With HSE06-D3//r²SCAN+rVV10, we obtain for ZnEt2 adsorbed on clean GaP(110) (coverage 0.80 per nm², reacted: split into ZnC2H5 (on P) and C2H5 (on Ga), 1 Zn-C bond opened) (remark: the same calculation in r2SCAN+rVV10 missed its lab check; other products may be lower) an adsorption energy with surface reaction, referenced to the gas-phase molecule (exothermic negative) of -1.99 eV.

Calculations on SiH<sub>2</sub>Cl<sub>2</sub> on pristine β-Mo<sub>2</sub>N-type tetragonal W<sub>2</sub>N(001) (coverage 0.68 per nm², reacted: split into SiCl (on W), 2 × H (on W) and Cl (on W), 2 Si-H and 1 Si-Cl bonds opened) with vdW-DF2 (remark: the same calculation in r2SCAN+rVV10 missed its lab check; the surface is metastable, as it has a lower form; other products may be lower) yield an adsorption energy with surface reaction, referenced to the gas-phase molecule (exothermic negative) of -3.39 eV.

With ωB97M-V//r²SCAN+rVV10, we obtain for acetic acid adsorbed on fluorinated wurtzite ZnO(0001), with 5.6 bridging F per nm² (coverage 0.92 per nm², reacted: split into C2H3O2 (on Zn) and H (on F), 1 O-H bond opened) (remark: not checked against measurements; the slab has an unscreened polarization field; other products may be lower) an adsorption energy with surface reaction, referenced to the gas-phase molecule (exothermic negative) of -1.71 eV.

Calculations on GaMe3 adsorbed on AlN(0001), with three F for every four top Al atoms (coverage 1.00 per nm², reacted: split into GaC2H6 (on Al and F) and CH3 (on Al), 1 Ga-C bond opened) with r²SCAN+rVV10 (remark: not checked against measurements; the slab has an unscreened polarization field; other products may be lower) yield an adsorption energy with surface reaction, referenced to the gas-phase molecule (exothermic negative) of -2.99 eV.

With r²SCAN+rVV10, we obtain for SiMe3Cl adsorbed on GaN(10-10), with one OH on each top Ga and one H on each top N (coverage 1.01 per nm², reacted: split into SiC3H10O (with OH from the surface, unbound) and Cl (on Ga), 1 Si-Cl bond opened) (remark: not checked against measurements; other products may be lower) an adsorption energy with surface reaction, referenced to the gas-phase molecule (exothermic negative) of -1.31 eV.

Calculations on the Cl<sub>2</sub>/monoclinic HfO<sub>2</sub>(001) adsorption system, bare surface (coverage 0.95 per nm², reacted: split into Cl (on Hf) and Cl (on O), 1 Cl-Cl bond opened) with rev-vdW-DF2//r²SCAN+rVV10 (remark: not checked against measurements; the surface is metastable, as it has a lower form; other products may be lower) yield an adsorption energy with surface reaction, referenced to the gas-phase molecule (exothermic negative) of -1.92 eV.

With ωB97M-V//r²SCAN+rVV10, we obtain for H2O2 adsorbed on bare Cu2O(111) (coverage 0.81 per nm², reacted: split into 2 × OH (on Cu), 1 O-O bond opened) (remark: other products may be lower) an adsorption energy with surface reaction, referenced to the gas-phase molecule (exothermic negative) of -2.87 eV.

Calculations on ZnEt2 adsorbed on bare β-Si3N4(10-10) (coverage 0.76 per nm², reacted: split into ZnC2H5 (on N) and C2H5 (on Si), 1 Zn-C bond opened) with r²SCAN+rVV10 (remark: not checked against measurements; other products may be lower) yield an adsorption energy with surface reaction, referenced to the gas-phase molecule (exothermic negative) of -5.16 eV.

Calculations on SiH(NMe2)3 adsorbed on fluorinated bixbyite In2O3(111), with 3.4 bridging F per nm² (coverage 0.56 per nm², reacted: split into SiC6H18N3F (with F from the surface, unbound) and H (on O), 1 Si-H bond opened) with rev-vdW-DF2//r²SCAN+rVV10 (remark: not checked against measurements; electrons probably enter the slab's conduction band, so it's sensitive to the cell and method; other products may be lower) yield an adsorption energy with surface reaction, referenced to the gas-phase molecule (exothermic negative) of -2.39 eV.

With r²SCAN+rVV10, we obtain for O<sub>2</sub> on the fully C–H terminated 4H-SiC(000-1) surface (coverage 1.02 per nm², reacted: O2H (with H from the surface, on C)) (remark: not checked against measurements; other products may be lower) an adsorption energy with surface reaction, referenced to the gas-phase molecule (exothermic negative) of -0.27 eV.

With r²SCAN+rVV10, we obtain for MoO<sub>2</sub>Cl<sub>2</sub> adsorbed on the clean adatom–rest-atom reconstructed Si(111)-(2×2) surface (coverage 0.65 per nm², reacted: split into MoO2Cl (on Si) and Cl (on Si), 1 Mo-Cl bond opened) (remark: this method missed its lab check; other products may be lower) an adsorption energy with surface reaction, referenced to the gas-phase molecule (exothermic negative) of -3.99 eV.

Calculations on the CF<sub>2</sub> + bare WC(0001) (W-terminated) system (coverage 1.14 per nm², reacted: split into CF (on W) and F (on W), 1 C-F bond opened) with r²SCAN+rVV10 (remark: this method missed its lab check; other products may be lower) yield an adsorption energy with surface reaction, referenced to the gas-phase molecule (exothermic negative) of -5.38 eV.

Calculations on Cl2 adsorbed on fluorinated bixbyite Y2O3(111), with 3.1 bridging F per nm² (coverage 0.52 per nm², reacted: split into Cl (on Y) and Cl (on O), 1 Cl-Cl bond opened) with r²SCAN+rVV10 (remark: not checked against measurements; other products may be lower) yield an adsorption energy with surface reaction, referenced to the gas-phase molecule (exothermic negative) of -2.19 eV.

With rev-vdW-DF2, we obtain for HBr adsorbed on bare IrO2(110) (coverage 0.83 per nm², reacted: split into Br (on Ir) and H (on O), 1 Br-H bond opened) (remark: the same calculation in r2SCAN+rVV10 missed its lab check; the thin slab distorts) an adsorption energy with surface reaction, referenced to the gas-phase molecule (exothermic negative) of -2.86 eV.

Calculations on CF<sub>2</sub> adsorbed on the clean adatom–rest-atom reconstructed Ge(111)-(2×2) surface (coverage 0.60 per nm², reacted: its C on 2 Ge, inserted into a surface bond, and in the surface 1 Ge-Ge bond opened) with RPBE-D3//r²SCAN+rVV10 (remark: the same calculation in r2SCAN+rVV10 missed its lab check; other products may be lower) yield an adsorption energy with surface reaction, referenced to the gas-phase molecule (exothermic negative) of -1.84 eV.

With r²SCAN+rVV10, we obtain for SOCl2 adsorbed on Ir(111), with a quarter layer of O in fcc hollows (2×2) (coverage 0.98 per nm², reacted: split into SOCl (on Ir and O) and Cl (on Ir), 1 S-Cl bond opened) (remark: not checked against measurements; other products may be lower) an adsorption energy with surface reaction, referenced to the gas-phase molecule (exothermic negative) of -3.13 eV.

Calculations on SiHCl<sub>3</sub> on the bare (110) surface of rutile TiO<sub>2</sub> (coverage 0.87 per nm², reacted: split into SiHCl2 (on O and Ti) and Cl (on Ti), 1 Si-Cl bond opened) with rev-vdW-DF2//r²SCAN+rVV10 (remark: not checked against measurements; depends on the slab's thickness; other products may be lower) yield an adsorption energy with surface reaction, referenced to the gas-phase molecule (exothermic negative) of -1.81 eV.

With HSE06-D3//r²SCAN+rVV10, we obtain for InMe3 adsorbed on bare tetragonal SrTiO3(001), TiO2-ended (coverage 0.83 per nm², reacted: split into InCH3 (on O) and 2 × CH3 (on Ti), 2 In-C bonds opened) (remark: not checked against measurements; the real surface's reconstruction is left out) an adsorption energy with surface reaction, referenced to the gas-phase molecule (exothermic negative) of -2.05 eV.

Calculations on adsorbed O<sub>3</sub> on bare Re(0001) (coverage 0.95 per nm², reacted: split into 3 × O (on Re), 2 O-O bonds opened) with vdW-DF2 (remark: the same calculation in r2SCAN+rVV10 missed its lab check; other products may be lower) yield an adsorption energy with surface reaction, referenced to the gas-phase molecule (exothermic negative) of -11.70 eV.

With HSE06-D3//r²SCAN+rVV10, we obtain for ClF<sub>3</sub> on hydroxylated β-Ga<sub>2</sub>O<sub>3</sub>(010) carrying 5.8 on-top and 5.8 bridging OH groups per square nanometre (coverage 0.73 per nm², reacted: split into F2Cl (on O) and F (on Ga), 1 Cl-F bond opened) (remark: not checked against measurements; other products may be lower) an adsorption energy with surface reaction, referenced to the gas-phase molecule (exothermic negative) of -2.35 eV.

With r²SCAN+rVV10, we obtain for GaMe3 adsorbed on bare rutile GeO2(110) (coverage 0.93 per nm², reacted: split into GaC2H6 (on O) and CH3 (on Ge), 1 Ga-C bond opened) (remark: not checked against measurements; depends on the slab's thickness; other products may be lower) an adsorption energy with surface reaction, referenced to the gas-phase molecule (exothermic negative) of -2.76 eV.

Calculations on AlMe2(OiPr) adsorbed on W(110), with half a layer of O in threefold hollows (2×1) (coverage 0.88 per nm², reacted: split into AlC4H10O (on O and W) and CH3 (on W), 1 Al-C bond opened) with vdW-DF2 (remark: not checked against measurements; counts from the monomer, though the vapour can be largely dimers; other products may be lower) yield an adsorption energy with surface reaction, referenced to the gas-phase molecule (exothermic negative) of -1.85 eV.

Calculations on H<sub>2</sub>O<sub>2</sub> adsorbate on a clean GaAs(110) substrate (coverage 0.74 per nm², reacted: split into OH2 (on Ga) and O (on As and Ga), 1 O-O and 1 O-H bonds opened and 1 O-H bond formed) with HSE06-D3//r²SCAN+rVV10 (remark: the same calculation in r2SCAN+rVV10 missed its lab check; other products may be lower) yield an adsorption energy with surface reaction, referenced to the gas-phase molecule (exothermic negative) of -3.48 eV.

Calculations on SiMe3(NHSiMe3) adsorbed on bare rutile SnO2(110) (coverage 0.78 per nm², reacted: split into SiC3H10N (on O) and SiC3H9 (on O), 1 Si-C and 1 Si-N bonds opened and 1 C-N bond formed) with rev-vdW-DF2//r²SCAN+rVV10 (remark: not checked against measurements; electrons probably enter the slab's conduction band, so it's sensitive to the cell and method; depends on the slab's thickness; other products may be lower) yield an adsorption energy with surface reaction, referenced to the gas-phase molecule (exothermic negative) of -3.31 eV.